First-principles data

compound & symmetry & system & theory & remark & result \\
\hline
sodium strontium orthoborate (NaSrBO3) & P2_1/c, monoclinic & Cd substitutional on Na, 1 of 8 replaced & HSE06 & - & calculated max. energy gap near EF 2.812 eV; calculated ε(lowest unoccupied) − ε(highest occupied) 1.262 eV; net magnetic moment of the simulation cell (spin only) 1 μB; maximum local spin moment 0.201 μB \\
lanthanum diarsenide (LaAs2) & P2_1/c, monoclinic & (0 0 1)-oriented surface, 10.2 Å thick film & PBEsol & - & valence band maximum below the vacuum level 3.5 eV \\
Ti3Cu2Al4 & C2/m, monoclinic & (0 0 1)-oriented surface, 20.3 Å thick film & HSE06 & - & calculated E_gap 0.0 eV \\
Au2InSbO4 & P2/m, monoclinic & - & SevenNet-0 (machine-learned potential) & - & enthalpy of mixing ΔH_mix from the R-3m end members AuInO2 and AuSbO2 -2.527 meV atom⁻¹ \\
Sn5O6 & P2_1/c, monoclinic & Se substitutional on O (site 2 of 3), 1 of 24 replaced & LDA & doubtful: it includes the strain energy of another functional's geometry & ΔE_sub 3.7 eV \\
martensitic NbCo2Sn & - & neutral Nb vacancy (14-fold site), 32-atom cell, chemical potentials of the pure elements & HSE06 & doubtful: it includes the strain energy of another functional's geometry & formation energy E_f -0.6 eV \\
MgRhCuSn & F-43m, cubic & (1 1 0)-oriented surface, 6.7 Å thick film & r2SCAN+SOC & - & WF 4.3 eV \\
LaPt2Ag3 & P6/mmm, hexagonal & - & rev-vdW-DF2 & - & DOS within ~0.4 eV of EF 0.348 states/eV per atom \\